r2SCAN gives NaHg (Cmcm) a states at Fermi level with spin-orbit coupling of 0.35 per eV per atom. r2SCAN+U shifted to the HSE06 gap predicts that Cd2NiF6 (P42/mnm) has a refractive index at long wavelengths of 1.54, an electronic permittivity of 2.38, a refractive index at 589 nm of 1.56, a birefringence at long wavelengths of 0.028, a birefringence at 589 nm of 0.028 and a Abbe number of 60. r2SCAN predicts that AuLaSi3Y (Fmmm) has an interband ε2 (0.5 eV) of 42, an interband ε2 (0.75 eV) of 16, an interband ε2 (1 eV) of 19, an interband ε2 (1.25 eV) of 23, an interband ε2 (1.5 eV) of 21 and an interband ε2 (2 eV) of 22. r2SCAN+U+rVV10 gives Cl5CuHgTl (C2/c) a net magnetic moment of 0.00 μB/atom. r2SCAN+rVV10 gives In3SbTe2 (I4/mmm) a plasma frequency of 5.99 eV, a rms Fermi velocity of 11.9 ×10⁵ m/s, a resistivity times mean free path of 16.7 ×10⁻¹⁶ Ω m², a lowest plasma frequency of 5.06 eV, a highest plasma frequency of 6.41 eV and a resistivity times mean free path along best axis of 14.6 ×10⁻¹⁶ Ω m². r2SCAN predicts that CaCo2B2N (I4/mmm) has an interband ε2 (3 eV) of 14 and an interband ε2 (5 eV) of 4.7. r2SCAN+rVV10 gives CsRb2HTe (P4/mmm) a hole mass (in the ab plane) of 0.87 m_e and a hole mass (along c) of 4.1 m_e. r2SCAN gives CPV3 (Cmcm) a resistivity times mean free path along worst axis of 20.7 ×10⁻¹⁶ Ω m². r2SCAN+U shifted to the HSE06 gap predicts that CuCoCrO4 (P4122) has a refractive index at long wavelengths of 2.76, an electronic permittivity of 7.62, a refractive index at 589 nm of 3.33, a birefringence at long wavelengths of 0.130, a birefringence at 589 nm of 0.866 and an onset of direct absorption at 1 per μm of 1.31 eV. HSE06 gives RbNbCl6 (R-3) a calculated least direct gap of 3.37 eV and a calculated band gap with spin-orbit coupling of 3.31 eV. r2SCAN predicts that AuGa3Zr2 (Fmmm) has a resistivity times mean free path along worst axis of 46.5 ×10⁻¹⁶ Ω m². r2SCAN predicts that Ca3Hf2N6U (C2/m) has a volume of 13.6 Å³/atom. r2SCAN predicts that B2CsH8Tl (R-3m) has an energy above hull of 10 meV/atom, a cohesive energy of 3.09 eV/atom, a density of 3.48 g/cm³ and a formation energy with spin-orbit coupling of -0.251 eV/atom. HSE06 predicts that smithsonite (CO3Zn) (R-3c) has a calculated least direct gap of 6.82 eV and a calculated band gap with spin-orbit coupling of 5.83 eV. r2SCAN predicts that Pt6SbSn (P4/mmm) (remark: metallic, and in good metals electrons carry most of the heat) has a bulk over shear modulus of 4.79, a longitudinal sound speed of 3.91 km/s, a transverse sound speed of 1.58 km/s, a mean sound speed of 1.79 km/s, a Debye temperature of 209 K and a minimum lattice thermal conductivity of 0.61 W/(m K). r2SCAN gives B4V3Zr (Pmm2) a states at the Fermi level per eV per atom of its element (Zr 4d) of 0.36, a states at the Fermi level per eV per atom of its element (V 3d) of 0.61 and a states at the Fermi level per eV per atom of its element (B 2p) of 0.044. r2SCAN gives Co6Fe5Ge (Immm) a log moment slope with log volume of 0.38 and a hydrostatic bulk modulus of 195 GPa. r2SCAN predicts that AuBi6O12 (R-3) has a states at Fermi level with spin-orbit coupling of 0.52 per eV per atom. r2SCAN+rVV10 gives As3Ba8Br4Sb (R-3m) a mean Bader charge (Ba) of 1.36 e, a mean Bader charge (Sb) of -1.82 e, a mean Bader charge (As) of -1.88 e and a mean Bader charge (Br) of -0.86 e. r2SCAN gives Ho3GaO6 (Cmc21) (remark: 4f levels left out) a gap slope with pressure of 22.0 meV/GPa, a calculated gap slope with log volume of -3.50 eV, a calculated least direct gap slope with log volume of -3.96 eV and a hydrostatic bulk modulus of 159 GPa. r2SCAN predicts that YRhB4 (I4/mmm) has a resistivity times mean free path along worst axis of 54.6 ×10⁻¹⁶ Ω m². r2SCAN predicts that In3Mg2Zr (Cmmm) has a nearest neighbours (Mg–In) of 3.10 Å and a nearest neighbours (Zr–In) of 3.10 Å. r2SCAN predicts that Ba3Pd2Sn4 (C2/m) has a colour CIELAB (L*) of 70, a colour CIELAB (a*) of 5, a colour CIELAB (b*) of 5 and a colour CIELAB (C*) of 7. r2SCAN + spin-orbit coupling gives Na2C2O4N8·3H2O (C2) a valence spin splitting of 0.00 meV and a conduction spin splitting of 0.00 meV.